Computed values

* water attack facilitated by H3PO4(aq) on the SiN_x model cluster SiF3-N(SiH3)2 with rupture of the Si–N bond, 3 added explicit waters, c(etchant) = 1 mol/L, along the associative path: ωB97M-V/C-PCM//B3LYP-D4 (remark: this method missed its lab check; in ωB97M-V/SMD it lies below a neighboring minimum, so is no barrier from that side) free energy at 25 °C of the second activated complex (2 hydrogen transfers) relative to the sum of the individual reactant free energies 42.0 kJ/mol
* reaction of SiCl2(OH)-Cl with aqueous H3O⁺ that breaks the Si-Cl bond by acid hydrolysis, 3 added explicit waters, c(etchant) = 1 mol/L, along the associative path: DLPNO-CCSD(T)/CBS//B3LYP-D4 plus ωB97M-V/SMD solvation (remark: this method missed its lab check; in ωB97M-V/SMD it lies below a neighboring minimum, so is no barrier from that side; probably too high, as the hydronium must stay beside the bond) G(TS2) − G(separated reactants) for H transfer at 25 °C 74.1 kJ/mol
* the aqueous oxidation of the Si-Si bond of SiF-Si at a corner of a ten-atom cage cut from silicon and capped with H, as on a (111) face (a cluster model of silicon) by HO2⁻, 3 further explicit waters, etchant at 1 mol/L, multistep oxidation: LC-ωPBE-D3(BJ)/SMD//B3LYP-D4 (remark: this method missed its lab check; no saddle was found, so a constrained structure stands in for it) Gibbs free energy of TS2 (Si–Si bond cleavage) relative to the separated reactants at 25 °C 34.3 kJ/mol
* hydrolytic cleavage of the silicon–germanium bond of the SiGe model compound SiH(SiH3)2-GeH3 by H2O in an aqueous medium, neat H₂O, direct path not via an adduct, 3 added explicit H₂O: ωB97M-V/C-PCM//B3LYP-D4 (remark: this method missed its lab check; in ωB97M-V/SMD it lies below a neighboring minimum, so is no barrier from that side) G(TS2) − G(separated reactants) for H transfer at 25 °C 141.4 kJ/mol
* aqueous cleavage of the Si-N bond of Si(NH2)2(OH)-NHSiH3 (a cluster model of silicon nitride) by H2O2 (keeping its O-O bond), 3 added explicit waters, c(etchant) = 1 mol/L, along the associative path: ωB97M-V/SMD//B3LYP-D4 (remark: this method missed its lab check; in ωB97M-V/SMD it lies below a neighboring minimum, so is no barrier from that side) G(TS2) − G(separated reactants) for H transfer at 25 °C 25.3 kJ/mol
* Ge–Si bond oxidation by peracetic acid in water (Ge(GeH3)(SiH3)(OH)–SiH3 cluster model of SiGe), 3 additional explicit water molecules, 1 M etchant, stepwise oxidation: PBE0-D3(BJ)/SMD//B3LYP-D4 (remark: this method missed its lab check; in ωB97M-V/SMD it lies below a neighboring minimum, so is no barrier from that side) G(TS2) − G(separated reactants) for H transfer at 25 °C 61.0 kJ/mol
* Si-O hydrolysis step in acidic wet etching of SiO2 (modeled by the Si(OH)2F-OSiH3 cluster) with aqueous H3O⁺, 6 added explicit waters, c(etchant) = 1 mol/L, along the associative path: PBE0-D3(BJ)/SMD//B3LYP-D4 (remark: this method missed its lab check; in ωB97M-V/SMD it lies below a neighboring minimum, so is no barrier from that side; probably too high, as the hydronium must stay beside the bond) G(TS2) − G(separated reactants) for H transfer at 25 °C 58.9 kJ/mol, relative free energy of TS3 (2 H transfers, 25 °C, isolated reactants = 0) 62.4 kJ/mol
* the aqueous cleavage of the Ge-Ge bond of Ge(GeH3)F2-GeH3 (a cluster model of germanium) by water, 3 further explicit waters, in pure water, direct path with no adduct: ωB97M-V/C-PCM//B3LYP-D4 (remark: this method missed its lab check; in ωB97M-V/SMD it lies below a neighboring minimum, so is no barrier from that side) G(TS2) − G(separated reactants) for H transfer at 25 °C 142.4 kJ/mol
* cleavage of the Si–Si bond in the Si cluster model Si(SiH3)2(OH)-SiH3 by HF in water, 1 further explicit water, etchant at 1 mol/L, associative path: LC-ωPBE-D3(BJ)/SMD//B3LYP-D4 (remark: this method missed its lab check; no saddle was found, so a constrained structure stands in for it) TS2 free energy referenced to the infinitely separated reactants (Si–Si bond rupture and H transfer, 25 °C) 162.9 kJ/mol
* the aqueous cleavage of the Si-O bond of Si(OSiH3)2Cl-OSiH3 (a cluster model of SiO2) by HF2⁻, 3 further explicit waters, etchant at 1 mol/L, associative path: ωB97M-V/SMD//B3LYP-D4 (remark: this method missed its lab check; in ωB97M-V/SMD it lies below a neighboring minimum, so is no barrier from that side) G(TS2) − G(separated reactants) for H transfer at 25 °C 25.6 kJ/mol
* aqueous-phase Si–N bond breaking by HF in silicon nitride modeled by the Si(NHSiH3)2F-NHSiH3 cluster, 3 added explicit waters, c(etchant) = 1 mol/L, along the associative path: ωB97M-V/C-PCM//B3LYP-D4 (remark: this method missed its lab check; in ωB97M-V/SMD it lies below a neighboring minimum, so is no barrier from that side) G(TS2) − G(separated reactants) for H transfer at 25 °C 38.3 kJ/mol
* aqueous-phase oxidation of GeH(SiH3)2-SiH3 (a cluster representing SiGe) at the Ge-Si bond by the HO2⁻ ion, 3 additional explicit water molecules, 1 M etchant, stepwise oxidation: ωB97M-V/C-PCM//B3LYP-D4 (remark: this method missed its lab check; no saddle was found, so a constrained structure stands in for it) G(TS2) − G(separated reactants) for the Ge–Si bond-breaking step at 25 °C 1.0 kJ/mol
* the aqueous cleavage of the Si-F bond of Si(OSiH3)3-F (a cluster model of fluorinated SiO2) by water (helped by NH4⁺), 3 further explicit waters, etchant at 1 mol/L, associative path: ωB97M-V/SMD//B3LYP-D4 (remark: this method missed its lab check; in ωB97M-V/SMD it lies below a neighboring minimum, so is no barrier from that side) G(TS2) − G(separated reactants) for H transfer at 25 °C 58.4 kJ/mol
* Si–N bond cleavage in Si(CH3)(NH2)2-NHSiH3 (a cluster model of SiCN) by HF together with H3O⁺ in aqueous solution, associative route in 1 M pre-associated etchant with 3 extra explicit solvent waters: ωB97M-V/C-PCM//B3LYP-D4 (remark: this method missed its lab check; in ωB97M-V/SMD it lies below a neighboring minimum, so is no barrier from that side) free energy at 25 °C of the second activated complex (2 hydrogen transfers) relative to the sum of the individual reactant free energies -56.4 kJ/mol, ΔG‡ for H transfer via TS3 measured from the separated reactants at 25 °C -56.4 kJ/mol
* Si–N bond cleavage in the silicon nitride cluster model Si(NH2)2(OH)-NHSiH3 by HF with acetic acid in aqueous solution, associative route in 1 M pre-associated etchant with 3 extra explicit solvent waters: ωB97M-V/SMD//B3LYP-D4 (remark: this method missed its lab check; in ωB97M-V/SMD it lies below a neighboring minimum, so is no barrier from that side) G(TS2) − G(separated reactants) for H transfer at 25 °C -48.6 kJ/mol
* the aqueous cleavage of the Zr-N bond of Zr(OH)3-NHZr(OH)3 (a cluster model of the oxidised surface of a nitride of Zr) by HF with H3O⁺, 3 further explicit waters, etchant at 1 mol/L, its parts already together, a path on which the metal first binds the new group: r2SCAN-D4/SMD//B3LYP-D4 (remark: this method missed its lab check; no saddle was found, so a constrained structure stands in for it; includes the metal's uptake of water; the metal may hold too few waters; forms with a further bridge, which can be much lower, were left out) G(TS2) − G(separated reactants) for the Zr–N bond-breaking step at 25 °C -156.1 kJ/mol
* OH⁻-induced splitting of the Si–N bond of the water-solvated silicon nitride cluster Si(NH2)3-NHSi(OH)3, 3 added explicit waters, c(etchant) = 1 mol/L, along the associative path: PBE0-D3(BJ)/SMD//B3LYP-D4 (remark: this method missed its lab check; in ωB97M-V/SMD it lies below a neighboring minimum, so is no barrier from that side) free energy at 25 °C of the second activated complex (2 hydrogen transfers) relative to the sum of the individual reactant free energies 27.8 kJ/mol, fourth transition-state free energy with respect to infinitely separated reactants (hydrogen transfer, 25 °C) -1.4 kJ/mol
* aqueous cleavage of the Si-Si bond of Si(AsH2)(SiH3)(OH)-SiH3 (a cluster model of silicon with arsenic) by water, neat H₂O, direct path not via an adduct, 3 added explicit H₂O: ωB97M-V/SMD//B3LYP-D4 (remark: this method missed its lab check; in ωB97M-V/SMD it lies below a neighboring minimum, so is no barrier from that side) free energy at 25 °C of the second activated complex (3 hydrogen transfers) relative to the sum of the individual reactant free energies 91.1 kJ/mol
* aq. Br2 oxidation of Ga(OH)2(H2O)-PH2 (Ga-P bond, GaP cluster model), 3 additional explicit water molecules, 1 M etchant, stepwise oxidation: ωB97M-V/SMD//B3LYP-D4 (remark: this method missed its lab check; no saddle was found, so a constrained structure stands in for it; includes the metal's uptake of water; the metal may hold too few waters) Gibbs energy at 25 °C of the second transition state, where the phosphorus–bromine bond forms, referenced to infinitely separated reactants -135.4 kJ/mol
* the aqueous cleavage of the Ga-P bond of Ga(OH)2(H2O)-PH2 (a cluster model of GaP) by water, 4 further explicit waters, in pure water, hydrolysis: ωB97M-V/C-PCM//B3LYP-D4 (remark: this method missed its lab check; in ωB97M-V/SMD it lies below a neighboring minimum, so is no barrier from that side; includes the metal's uptake of water; the metal may hold too few waters) G(TS2) − G(separated reactants) for the Ga–P bond-breaking step at 25 °C -0.9 kJ/mol
* hydrolytic cleavage of the germanium–silicon bond of the SiGe model compound GeH3-SiH3 by H2O in an aqueous medium, neat H₂O, direct path not via an adduct, 3 added explicit H₂O: r2SCAN-D4/SMD//B3LYP-D4 (remark: this method missed its lab check; in ωB97M-V/SMD it lies below a neighboring minimum, so is no barrier from that side) free energy at 25 °C of the second activated complex (2 hydrogen transfers) relative to the sum of the individual reactant free energies 163.2 kJ/mol
* the aqueous cleavage of the In-O bond of In(OH)2(H2O)-OIn(OH)2(H2O) (a cluster model of In2O3) by HF2⁻ with NH4⁺, 3 further explicit waters, etchant at 1 mol/L, its parts already together, a path on which the metal first binds the new group: ωB97M-V/SMD//B3LYP-D4 (remark: this method missed its lab check; no saddle was found, so a constrained structure stands in for it; in ωB97M-V/SMD it lies below a neighboring minimum, so is no barrier from that side; includes the metal's uptake of water; the metal may hold too few waters; forms with a further bridge, which can be much lower, were left out) G(TS2) − G(separated reactants) for the In–O bond-breaking step at 25 °C -38.3 kJ/mol
* aqueous cleavage of the Si-O bond of Si(OH)2-O in the ring Si(OH)2O(SiH2O) (a cluster model of strained SiO2) by water, 3 additional explicit water molecules, pure water, associative mechanism: DLPNO-CCSD(T)/CBS//B3LYP-D4 plus ωB97M-V/SMD solvation (remark: this method missed its lab check; in ωB97M-V/SMD it lies below a neighboring minimum, so is no barrier from that side) G(TS2) − G(separated reactants) for H transfer at 25 °C 19.3 kJ/mol
* aqueous cleavage of the B-O bond of [B(OH)F2-OSiH3]⁻ (a cluster model of borosilicate glass) by H3PO4, 3 additional explicit water molecules, 1 M etchant, dissociative pathway: PBE0-D3(BJ)/SMD//B3LYP-D4 (remark: this method missed its lab check; no saddle was found, so a constrained structure stands in for it) Gibbs energy at 25 °C of the second transition state, where the boron–oxygen bond forms, referenced to infinitely separated reactants 52.1 kJ/mol